Relaxed structures from a DFT study of the reaction Ta-O-H* + AlMe3 → Ta-O-AlMe2* + CH4 (next cycle's ligand exchange; following O-H* + TaCl5 → O-TaCl4* + HCl and then O-TaCl4* + H2O → O-TaCl3(OH)* + HCl and then O-TaCl3(OH)* + H2O → O-TaCl2(OH)2* + HCl and then O-TaCl2(OH)2* + H2O → O-TaCl(OH)3* + HCl and then O-TaCl(OH)3* + H2O → O-Ta(OH)4* + HCl; the grafted Ta is bonded to one O and one OH of the surface) on α-cristobalite SiO2(101) with 4.9 single silanols per nm²

They can include metastable forms, forms that only their symmetry keeps from distorting, and reference structures, such as a clean host or a free molecule. Many lattices were held, and may come from another functional. Learned potentials proposed many of the starting structures, and made any amorphous part.

A slab (1 Al, 2 C, 24 H, 68 O, 32 Si and 1 Ta atoms), relaxed in r2SCAN+rVV10 with the first 40 atoms held:
128
Lattice="12.8567 0 0 -2.0524 12.6918 0 0 0 27.5" pbc="T T F"
H 7.08 2.814 6
H 3.353 5.987 6
H -0.375 9.16 6
H 8.755 12.333 6
H 1.73 0.184 6.474
H 10.859 3.357 6.474
H 7.132 6.53 6.474
H 3.405 9.703 6.474
O 5.86 1.102 7.332
O 2.133 4.275 7.332
O 11.262 7.448 7.332
O 7.535 10.621 7.332
Si 6.589 2.542 7.355
Si 2.862 5.715 7.355
Si -0.866 8.888 7.355
Si 8.264 12.061 7.355
Si 2.254 0.295 7.843
O 9.267 0.518 7.773
Si 11.383 3.467 7.843
O 5.539 3.691 7.773
Si 7.656 6.64 7.843
O 1.812 6.864 7.773
Si 3.929 9.813 7.843
O 10.941 10.037 7.773
O 0 2.816 7.898
O 9.129 5.989 7.898
O 5.402 9.162 7.898
O 1.675 12.335 7.898
Si 5.232 0.017 8.345
O 2.383 1.84 8.29
Si 1.505 3.19 8.345
O 11.512 5.013 8.29
Si 10.634 6.363 8.345
O 7.785 8.186 8.29
Si 6.907 9.536 8.345
O 4.058 11.358 8.29
O 7.806 2.577 8.414
O 4.078 5.75 8.414
O 0.351 8.923 8.414
O 9.481 12.096 8.414
Si 5.378 4.89 8.85
Si 1.653 8.063 8.85
Si 9.108 1.72 8.856
O 10.407 2.679 8.864
O 6.676 5.853 8.866
O 2.955 9.021 8.866
Si 10.781 11.237 8.856
O -0.775 12.194 8.865
O 5.224 0.691 9.808
O 1.514 3.846 9.818
O 10.653 7.02 9.818
O 6.894 10.191 9.82
O 5.194 4.296 10.342
O 1.491 7.447 10.335
O 8.947 1.152 10.365
O 10.589 10.651 10.352
O 9.143 5.41 11.233
Si 4.543 0.504 11.258
O 0.058 2.224 11.274
Si 0.847 3.64 11.269
Si 9.958 6.809 11.252
O 5.438 8.615 11.33
Si 6.236 10.03 11.276
O 1.694 11.787 11.258
O 3.552 1.732 11.586
O -0.168 4.864 11.579
O 8.953 8.039 11.561
O 5.23 11.248 11.593
Si 9.417 1.415 11.898
Si 5.657 4.535 11.874
Si 1.92 7.74 11.869
Si 11.075 10.886 11.885
O 2.065 9.318 12.123
O -0.313 10.278 12.14
O 10.874 0.806 12.209
O 9.527 2.991 12.225
O 7.129 3.944 12.16
O 5.784 6.127 12.167
O 3.388 7.131 12.207
O -1.676 12.458 12.217
O 5.742 0.546 12.343
Si 12.439 1.158 12.41
O 2.004 3.693 12.394
Si 8.673 4.351 12.374
O 11.105 6.82 12.393
Si 4.942 7.474 12.351
O 7.423 10.057 12.371
Si 1.238 10.687 12.366
Si -0.41 5.978 12.734
Si 8.721 9.154 12.714
Si 5 12.39 12.724
Si 3.314 2.815 12.783
O 0.844 6.998 12.819
O 10.016 10.109 12.847
O 8.339 0.667 12.855
O 4.6 3.811 12.851
O 8.908 5.027 13.838
O 1.58 11.263 13.82
O -0.123 1.783 13.88
O 5.272 8.04 13.896
H 6.222 8.221 14.073
O 8.259 8.408 14.098
O 4.683 11.625 14.133
H 0.809 1.79 14.156
O 2.948 2.115 14.181
H 9.817 4.99 14.172
O -0.755 5.27 14.158
H 8.684 7.572 14.327
H -0.234 4.506 14.428
H 3.586 1.494 14.648
H 2.438 6.308 14.84
H 5.071 11.882 14.989
H 3.967 5.498 15.18
O 3.166 9.424 15.31
O 4.555 0.495 15.445
C 3.308 6.312 15.506
Al 4.225 8.036 15.544
Ta 2.583 11.172 15.49
H 5.155 0.961 16.036
H 2.945 6.034 16.503
H 6.286 9.309 16.52
O 1.19 10.873 16.728
O 4.131 11.617 16.661
C 5.654 8.463 16.822
H 6.334 7.618 16.985
H 4.577 10.864 17.066
H 0.67 11.599 17.085
H 5.25 8.704 17.814

A slab (1 Al, 2 C, 24 H, 68 O, 32 Si and 1 Ta atoms), relaxed in r2SCAN+rVV10 with the first 40 atoms held:
128
Lattice="12.8567 0 0 -2.0524 12.6918 0 0 0 27.5" pbc="T T F"
H 7.08 2.814 6
H 3.353 5.987 6
H -0.375 9.16 6
H 8.755 12.333 6
H 1.73 0.184 6.474
H 10.859 3.357 6.474
H 7.132 6.53 6.474
H 3.405 9.703 6.474
O 5.86 1.102 7.332
O 2.133 4.275 7.332
O 11.262 7.448 7.332
O 7.535 10.621 7.332
Si 6.589 2.542 7.355
Si 2.862 5.715 7.355
Si -0.866 8.888 7.355
Si 8.264 12.061 7.355
Si 2.254 0.294 7.843
O 9.266 0.518 7.774
Si 11.383 3.467 7.843
O 5.539 3.691 7.774
Si 7.656 6.64 7.843
O 1.812 6.864 7.774
Si 3.929 9.813 7.843
O 10.942 10.037 7.774
O 0 2.816 7.898
O 9.129 5.989 7.898
O 5.402 9.162 7.898
O 1.675 12.335 7.898
Si 5.232 0.017 8.345
O 2.383 1.84 8.29
Si 1.505 3.19 8.345
O 11.512 5.013 8.29
Si 10.634 6.363 8.345
O 7.785 8.186 8.29
Si 6.907 9.536 8.345
O 4.058 11.358 8.29
O 7.806 2.577 8.414
O 4.078 5.75 8.414
O 0.351 8.923 8.414
O 9.48 12.096 8.414
Si 1.65 8.063 8.85
Si 9.107 1.719 8.853
O 10.407 2.676 8.866
Si 5.377 4.891 8.854
O 6.678 5.85 8.866
O 2.955 9.019 8.868
Si 10.785 11.239 8.854
O -0.774 12.199 8.864
O 5.228 0.692 9.809
O 1.534 3.858 9.807
O 10.634 7.003 9.83
O 6.911 10.162 9.835
O 5.189 4.308 10.35
O 1.441 7.464 10.334
O 8.933 1.125 10.351
O 10.629 10.667 10.358
O 0.05 2.22 11.216
Si 0.842 3.634 11.239
O 1.736 11.731 11.229
Si 4.551 0.467 11.254
O 9.148 5.405 11.291
Si 9.968 6.802 11.285
O 5.453 8.549 11.323
Si 6.255 9.954 11.291
O -0.181 4.847 11.54
O 3.544 1.67 11.617
O 8.99 8.045 11.62
O 5.241 11.178 11.604
Si 9.421 1.38 11.877
Si 5.657 4.523 11.887
Si 1.914 7.694 11.864
Si -1.746 10.921 11.889
O 7.124 3.907 12.148
O 3.381 7.062 12.107
O 10.886 0.776 12.166
O 9.521 2.952 12.2
O 5.784 6.098 12.236
O 2.063 9.267 12.185
O -0.285 10.308 12.188
O -1.632 12.496 12.219
O 5.752 0.496 12.343
Si 12.439 1.173 12.37
O 1.995 3.67 12.367
Si 8.665 4.311 12.393
O 11.133 6.807 12.409
Si 4.916 7.444 12.381
O 7.416 9.993 12.415
Si 1.281 10.668 12.376
Si -0.403 5.928 12.731
Si 5.016 12.344 12.696
O 8.362 0.602 12.843
Si 3.3 2.797 12.771
O 4.596 3.771 12.845
O 0.87 6.924 12.829
Si 8.769 9.172 12.767
O 10.034 10.174 12.84
O -0.159 1.859 13.825
O 1.693 11.312 13.794
O 8.882 4.899 13.89
O 5.044 8.036 13.905
H 0.76 1.829 14.142
O -0.736 5.141 14.118
O 2.893 2.141 14.185
H -0.384 4.247 14.221
H 9.798 4.943 14.198
O 8.439 8.51 14.214
O 4.648 11.639 14.15
H 5.937 8.111 14.268
H 9.119 7.978 14.639
H 3.512 1.551 14.683
H -0.353 8.8 14.668
H 3.63 8.766 14.829
H 5.304 11.565 14.861
O 2.904 9.264 15.244
H -0.259 7.245 15.512
Ta 2.686 11.335 15.472
O 4.529 0.585 15.579
C -0.164 8.328 15.64
H 5.005 1.105 16.233
H -0.975 8.645 16.311
Al 1.535 8.864 16.448
O 4.292 11.38 16.597
O 1.481 10.705 16.657
H 4.306 10.909 17.435
H 2.64 6.942 17.74
C 2.283 7.945 18.002
H 3.136 8.475 18.442
H 1.544 7.814 18.8

A slab (1 Al, 2 C, 24 H, 68 O, 32 Si and 1 Ta atoms), relaxed in r2SCAN+rVV10 with the first 40 atoms held:
128
Lattice="12.8567 0 0 -2.0524 12.6918 0 0 0 27.5" pbc="T T F"
H 7.08 2.814 6
H 3.353 5.987 6
H -0.375 9.16 6
H 8.755 12.333 6
H 1.73 0.184 6.474
H 10.859 3.357 6.474
H 7.132 6.53 6.474
H 3.405 9.703 6.474
O 5.86 1.102 7.332
O 2.133 4.275 7.332
O 11.262 7.448 7.332
O 7.535 10.621 7.332
Si 6.589 2.542 7.355
Si 2.862 5.715 7.355
Si -0.866 8.888 7.355
Si 8.264 12.061 7.355
Si 2.254 0.294 7.843
O 9.266 0.518 7.774
Si 11.383 3.467 7.843
O 5.539 3.691 7.774
Si 7.656 6.64 7.843
O 1.812 6.864 7.774
Si 3.929 9.813 7.843
O 10.942 10.037 7.774
O 0 2.816 7.898
O 9.129 5.989 7.898
O 5.402 9.162 7.898
O 1.675 12.335 7.898
Si 5.232 0.017 8.345
O 2.383 1.84 8.29
Si 1.505 3.19 8.345
O 11.512 5.013 8.29
Si 10.634 6.363 8.345
O 7.785 8.186 8.29
Si 6.907 9.536 8.345
O 4.058 11.358 8.29
O 7.806 2.577 8.414
O 4.078 5.75 8.414
O 0.351 8.923 8.414
O 9.48 12.096 8.414
Si 9.103 1.721 8.841
Si 10.782 11.241 8.849
O 10.408 2.671 8.868
Si 5.379 4.89 8.851
O 6.677 5.853 8.864
Si 1.652 8.063 8.857
O 2.953 9.023 8.866
O -0.77 12.193 8.867
O 1.56 3.855 9.81
O 10.651 7.013 9.824
O 6.941 10.181 9.826
O 5.206 0.601 9.854
O 8.868 1.127 10.323
O 5.218 4.278 10.336
O 1.476 7.478 10.354
O 10.586 10.68 10.35
O 0.149 2.193 11.228
O 5.459 8.546 11.238
Si 0.917 3.618 11.266
O 9.222 5.369 11.274
Si 10.015 6.78 11.286
Si 6.273 9.943 11.268
Si 4.618 0.455 11.351
O 1.804 11.735 11.532
O -0.133 4.805 11.58
O 9.015 8 11.644
O 5.276 11.168 11.615
O 3.637 1.684 11.68
Si 9.477 1.35 11.803
O 10.939 0.693 11.906
Si 5.73 4.513 11.856
Si 1.961 7.677 11.89
Si -1.761 10.9 11.87
O 7.194 3.882 12.11
O 5.875 6.1 12.144
O 3.443 7.066 12.118
O -0.311 10.234 12.089
O 9.606 2.913 12.165
Si 12.442 1.136 12.313
Si 4.993 7.431 12.32
O 2.074 9.241 12.264
O -1.604 12.461 12.263
O 5.874 0.528 12.386
O 2.076 3.674 12.385
Si 8.741 4.267 12.368
O 11.192 6.794 12.395
O 7.415 9.942 12.413
Si 1.213 10.586 12.511
Si 5.122 12.342 12.709
O 8.488 0.571 12.83
Si 3.385 2.823 12.823
Si -0.358 5.905 12.752
O 0.928 6.883 12.845
Si 8.776 9.14 12.771
O 10.022 10.164 12.836
O 4.675 3.815 12.851
O 12.502 1.872 13.758
O 5.249 8.033 13.825
O 8.953 4.846 13.868
O -0.721 5.154 14.148
O 1.294 11.023 14.069
H 9.869 4.89 14.18
H 6.158 7.99 14.158
O 8.439 8.494 14.227
O 4.841 11.676 14.201
O 3.069 2.204 14.265
H -0.334 4.28 14.29
H -1.193 8.676 14.373
H -0.029 1.341 14.502
H 5.572 11.166 14.573
H 3.678 1.54 14.662
H 9.126 7.987 14.672
H 4.074 8.971 14.692
H 10.733 12.064 14.967
H 5.652 0.935 15.125
H 1.373 0.418 15.231
O 4.834 0.44 15.228
O 3.424 9.488 15.203
H 0.163 8.115 15.35
C -0.646 8.852 15.307
Al 0.013 10.69 15.425
C -1.217 12.213 15.564
Ta 2.883 11.225 15.669
H -1.328 8.625 16.137
O 1.36 10.918 16.611
H -1.525 12.374 16.603
O 4.154 11.512 17.054
H 4.408 10.892 17.741
